Computed values

Crystal & System & Functional & Remark & Result \\
\hline
amorphous indium-zinc oxide (1:2 In:Zn) & O atom (neighbours Zn at 2.02 Å (which has 4 O), In at 2.12 Å (5 O), Zn at 2.16 Å (5 O), In at 2.19 Å (4 O); 2.85 Å from the defect) at an O vacancy (charge 0; the missing O was bonded to 2 In and 1 Zn; nearest metals Zn at 1.6 Å, In at 1.7 Å, In at 1.8 Å, In at 3.3 Å and Zn at 3.6 Å), broadened by 1 eV, energy scale aligned to the experimental peak of ZnO & r2SCAN with half a core hole & such values missed their lab check; a learned potential made the glass & O K-edge XAS peak position (5th of 5 peaks) 544.5 eV \\
amorphous indium gallium zinc oxide with an atomic ratio of In:Ga:Zn = 10:1:1 & O atom (neighbours In at 2.07 Å (which has 5 O), In at 2.12 Å (6 O), In at 2.14 Å (6 O)), undefected host, quenched structure no. 7, broadening width 1 eV, energies corrected to reproduce the experimental peak in ZnO & r2SCAN with a full core hole & such values missed their lab check; a learned potential made the glass & O K-edge XAS peak position (5th of 5 peaks) 546.8 eV \\
amorphous Ga2O3 & O atom (neighbours Ga at 1.87 Å (which has 5 O), Ga at 1.90 Å (4 O), Ga at 1.93 Å (5 O)), defect-free, quenched sample 8, 1 eV broadening, energy scale calibrated to ZnO's measured peak & r2SCAN with a full core hole & such values missed their lab check; a learned potential made the glass & O K-edge XAS peak position (5th of 5 peaks) 545.9 eV \\
amorphous indium gallium zinc oxide with an atomic ratio of In:Ga:Zn = 1:1:2 & O atom (neighbours Ga at 1.78 Å (which has 4 O), In at 2.05 Å (5 O), Zn at 2.10 Å (5 O)), undefected host, quenched structure no. 5, broadening width 1 eV, energies corrected to reproduce the experimental peak in ZnO & r2SCAN with half a core hole & such values missed their lab check; a learned potential made the glass & O K-edge XAS peak position (5th of 6 peaks) 542.0 eV; O K-edge XAS peak position (6th of 6 peaks) 545.8 eV \\
amorphous indium-gallium oxide (1:1 In:Ga) & O atom (neighbours Ga at 1.87 Å (which has 4 O), In at 2.00 Å (4 O), In at 2.25 Å (5 O); 2.16 Å from the defect) at an O vacancy (charge +2; the missing O was bonded to 3 In and 1 Ga; nearest metals In at 2.3 Å, Ga at 2.4 Å, In at 2.6 Å, In at 2.8 Å and In at 3.8 Å), broadened by 1 eV, energy scale aligned to the experimental peak of ZnO & r2SCAN with a full core hole & such values missed their lab check; a learned potential made the glass & O K-edge XAS peak position (5th of 5 peaks) 546.4 eV \\
amorphous indium-gallium oxide (1:5 In:Ga) & O atom (neighbours Ga at 1.85 Å (which has 4 O), Ga at 1.90 Å (5 O), In at 2.10 Å (6 O); 2.37 Å from the defect) at an O vacancy (charge +2; the missing O was bonded to 1 In and 2 Ga; nearest metals In at 2.3 Å, Ga at 2.5 Å, Ga at 2.9 Å, Ga at 3.1 Å and Ga at 3.3 Å), broadened by 1 eV, energy scale aligned to the experimental peak of ZnO & LAK with a full core hole on r2SCAN geometries & such values missed their lab check; a learned potential made the glass; includes a lasting rearrangement of the glass & O K-edge XAS peak position (5th of 5 peaks) 543.2 eV \\